We ran r2SCAN on ThBi2 (space group P4/nmm) (at 2 GPa) and found that its (V − V0)/V0 is -2.767 %.